DFT results

crystal  case  functional  remark  result
polar Pca2₁ phase of HfO2 with 12.5 cat.% Ti  (111) film at +2% biaxial strain, one quasi-random Hf28Ti4O64 cell, uniform polarization reversal with oxygen crossing the cation planes, through Pbcm  LDA  the same calculation in r2SCAN+rVV10 missed its lab check; real films switch at far lower fields  intrinsic switching field from the maximum slope of the energy path, forward 16.3 MV/cm; intrinsic E_c from the steepest slope of the path (backward) 18.1 MV/cm
amorphous In-Ga-Zn-O (In:Ga:Zn = 1:3:6)  O atom (bonded to 2 Ga and 1 Zn; 1.85 Å from the defect) at an O vacancy (charge +2; the missing O was bonded to 2 Ga and 1 Zn; nearest metals Ga at 1.6 Å, Ga at 2.0 Å, Zn at 2.4 Å, Ga at 3.3 Å and Zn at 3.3 Å)  r²SCAN  not checked against measurements; a learned potential made the glass; includes a lasting rearrangement of the glass; without the cell's charged background, about 0.2 eV higher per unit of positive charge; with the core hole its sign may differ  initial-state O 1s core-level binding energy shift relative to the O average in the defect-free film 0.58 eV; O 1s binding energy shift in the initial-state approximation, relative to the same atom without the defect 0.20 eV